{"compound": "bare Ru(0001) surface", "system": "band of the bend of CH bonded to two C and two Ru (mixed with the bend of CH bonded to two C and Ru; the highest in wavenumber of 3 such; one mode per cell) at the reacting site after the step RuCp2 → C10H9Ru* + H* (RuCp2 dissociates at a C-H bond of a ring), 1.0 nm² cell", "method": "DFT (PBEsol)", "remark": "not checked against measurements; the product may have lower forms", "I_IR per cell (E ⊥ surface) [km/mol]": 0.0}
{"compound": "Si(100)-p(2×2) (clean, buckled dimers)", "system": "band of the bend of CH bonded to two C and Hf (mixed with the skeletal bend at CH bonded to two C and Hf; the 6th highest in wavenumber of 6 such; 4 modes per cell) at the reacting site after the step HfCp(NMe2)3 → Hf(C5H5)(NMe2)2* + NMe2*, 1.2 nm² cell", "method": "DFT (PBEsol)", "remark": "not checked against measurements; the product may have lower forms; rough, from few k-points", "IR intensity per cell summed over both in-plane directions [km/mol]": 230}
{"compound": "α-cristobalite SiO2(101) with 4.9 single silanols per nm²", "system": "band of the Si-O stretch of OH bonded to Si (the higher in wavenumber of 2 such; one mode per cell) at the reacting site before the step O-Hf(C5H5)(NMe2)2* → O-HfH(C5H5)(NMe2)* + MeN=CH2 (earlier: HfCp(NMe2)3 binds at O-H and loses NMe2 as HNMe2), 1.6 nm² cell", "method": "r2SCAN+rVV10", "remark": "not checked against measurements", "I_IR per cell (E ⊥ surface) [km/mol]": 76}
{"compound": "(10-10) surface of AlN with one OH group bonded to each outermost aluminum and one hydrogen atom to each outermost nitrogen", "system": "band of the torsion of OH bonded to Al (one mode per cell) at the reacting site after the step O-H* + SiMe3(NMe2) → O-SiMe3* + HNMe2, 0.9 nm² cell", "method": "rev-vdW-DF2", "remark": "not checked against measurements; the product may have lower forms; less sure, as it couples to atoms that were held", "I_IR per cell (E ⊥ surface) [km/mol]": 6.8}
{"compound": "bare monoclinic HfO2(-111)", "system": "band of the antisymmetric N-C stretch of CH3 bonded to N (mixed with the rock of CH3 bonded to N; one mode per cell) at the reacting site after the step SiMe3(NMe2) → SiMe3* + NMe2*, 1.3 nm² cell", "method": "DFT (PBEsol)", "remark": "not checked against measurements; the product may have lower forms", "I_IR per cell (E ⊥ surface) [km/mol]": 0.3}
{"compound": "hydroxylated monoclinic ZrO2(001), with 7.5 bridging OH per nm²", "system": "band of the bend of OH bonded to two Zr (the 3rd highest in wavenumber of 3 such; 2 modes per cell) at the reacting site before the step O-H* + HfCl4 → O-HfCl3* + HCl, 1.1 nm² cell", "method": "rev-vdW-DF2", "remark": "not checked against measurements; less sure, as it couples to atoms that were held", "I_IR per cell (E ⊥ surface) [km/mol]": 45}
{"compound": "bare Al(111)", "system": "band of the rock of CH3 bonded to Si (the 3rd highest in wavenumber of 3 such; one mode per cell) at the reacting site before the step SiMe3* → SiMe2* + Me* (earlier: SiMe3(NMe2) dissociates at its bond to NMe2), 1.1 nm² cell", "method": "rev-vdW-DF2", "remark": "not checked against measurements", "I_IR per cell (E ⊥ surface) [km/mol]": 0.1}
{"compound": "bare Cu(110) surface", "system": "band of the rock of CH3 bonded to Si (mixed with the antisymmetric Si-C stretch of CH3 bonded to Si; the lower in wavenumber of 2 such; 4 modes per cell) at the reacting site after the step SiMe3(NMe2) → SiMe3* + NMe2*, 1.1 nm² cell", "method": "DFT (PBEsol)", "remark": "not checked against measurements; the product may have lower forms", "I_IR per cell (E ⊥ surface) [km/mol]": 1.3}
{"compound": "amorphous InGaZnO4 surface carrying 6.9 × 10¹⁴ OH/cm²", "system": "band of the Si-C stretch of CH3 bonded to Si (mixed with the rock of CH3 bonded to Si; 2 modes per cell) at the reacting site after the step O-H* + O-SiMe2(NMe2)* → (O)2SiMe2* + HNMe2 (earlier: SiMe2(NMe2)2 binds at O-H and loses NMe2 as HNMe2), 1.2 nm² cell", "method": "rev-vdW-DF2", "remark": "not checked against measurements; one small patch, and a learned potential made the glass; the product may have lower forms", "I_IR per cell (E ⊥ surface) [km/mol]": 3.5}
{"compound": "β-Si3N4(0001) surface terminated with 6.0 NH2 and 6.0 NH per nm²", "system": "band of the symmetric N-H stretch of weakly hydrogen-bonded NH2 bonded to Si (one mode per cell) at the reacting site after the step N-HfCl3* + N2H4 → N-HfCl2(NHNH2)* + HCl (earlier: HfCl4 binds at N-H and loses Cl as HCl), 1.5 nm² cell", "method": "DFT (PBEsol)", "remark": "not checked against measurements; the product may have lower forms", "I_IR per cell (E ⊥ surface) [km/mol]": 10}
{"compound": "hydroxylated (0001) surface of α-Al2O3 at a bridging OH coverage of 15.3 nm⁻²", "system": "band of the bend of OH bonded to two Al (the 3rd highest in wavenumber of 3 such; one mode per cell) at the reacting site after the step O-SiMe3* + Al2Me6 → O-Al2Me5* + SiMe4 (earlier: SiMe3(NMe2) binds at O-H and loses NMe2 as HNMe2), 1.4 nm² cell", "method": "r2SCAN+rVV10", "remark": "not checked against measurements; the product may have lower forms; less sure, as it couples to atoms that were held", "I_IR per cell (E ⊥ surface) [km/mol]": 6.8}
{"compound": "uncovered InP(110)", "system": "band of the antisymmetric C-H stretch of CH3 bonded to Si (6 modes per cell) at the reacting site after the step SiMe3(NMe2) → SiMe3* + NMe2*, 1.5 nm² cell", "method": "DFT (PBEsol)", "remark": "not checked against measurements; the product may have lower forms", "I_IR per cell (E ⊥ surface) [km/mol]": 6.4}
{"compound": "bare W(110) surface", "system": "band of the symmetric W-O stretch of O bonded to C and two W (one mode per cell) at the reacting site after the step Ru(dmbd)(CO)3 → Ru(dmbd)(CO)2* + CO* (dmbd = 2,3-dimethylbutadiene), 1.1 nm² cell", "method": "DFT (PBEsol)", "remark": "not checked against measurements; the product may have lower forms", "I_IR per cell (E ⊥ surface) [km/mol]": 1.6}
{"compound": "bare Mo(110)", "system": "band of the rock of CH3 bonded to Al and Mo (mixed with the rock of CH3 bonded to Al; the lower in wavenumber of 2 such; one mode per cell) at the reacting site after the step AlMe3 → AlMe2* + Me*, 1.1 nm² cell", "method": "DFT (PBEsol)", "remark": "not checked against measurements; the product may have lower forms", "I_IR per cell (E ⊥ surface) [km/mol]": 0.5}
{"compound": "otherwise hydrogen-passivated Si0.5Ge0.5(001)-2×1 surface", "system": "band of the Si-Ge stretch of GeH3 bonded to Si (mixed with the motion of the slab's own bonds; 2 modes per cell) at the reacting site after the step Ge2H6(g) → GeH3* + GeH3* (at the two atoms of one dimer (bare Si and bare Si)), 2.5 nm² cell", "method": "r2SCAN+rVV10", "remark": "not checked against measurements; the product may have lower forms", "I_IR per cell (E ⊥ surface) [km/mol]": 0.0}
{"compound": "Ir(111) with 0.25 ML of O in fcc hollows, (2×2)", "system": "band of the skeletal bend at C bonded to three C and Ru (mixed with the Ru-C stretch of CH bonded to two C and Ru; the 4th highest in wavenumber of 4 such; one mode per cell) at the reacting site after the step Ru(EtCp)2 → C14H17Ru* + H* (Ru(EtCp)2 dissociates at a C-H bond of an ethyl's CH3), 1.0 nm² cell", "method": "r2SCAN+rVV10", "remark": "not checked against measurements; the product may have lower forms", "I_IR per cell (E ⊥ surface) [km/mol]": 0.2}
{"compound": "(10-10) surface of GaN with one NH2 group bonded to each outermost gallium and one hydrogen atom to each outermost nitrogen", "system": "band of the scissor of NH2 bonded to Ga (one mode per cell) at the reacting site after the step N-H* + SiMe3(NMe2) → N-SiMe3* + HNMe2, 1.0 nm² cell", "method": "DFT (PBEsol)", "remark": "not checked against measurements; another conformer than in r2SCAN+rVV10; the product may have lower forms", "I_IR per cell (E ⊥ surface) [km/mol]": 2.2}
{"compound": "uncovered InAs(110)", "system": "band of the antisymmetric deformation of CH3 bonded to Si (mixed with the antisymmetric deformation of CH3 bonded to N; 7 modes per cell) at the reacting site after the step SiMe3(NMe2) → SiMe3* + NMe2*, 1.6 nm² cell", "method": "DFT (PBEsol)", "remark": "not checked against measurements; the product may have lower forms; rough, from few k-points", "IR intensity per cell summed over both in-plane directions [km/mol]": 110}
{"compound": "clean Ge(001)-2×1", "system": "band of the bend of GeH bonded to three Ge (2 modes per cell) at the reacting site after the step PH3(g) → PH2* + H* (at the two atoms of one dimer (bare Ge and bare Ge)), 2.6 nm² cell", "method": "r2SCAN+rVV10", "remark": "not checked against measurements; the product may have lower forms", "I_IR per cell (E ⊥ surface) [km/mol]": 0.5}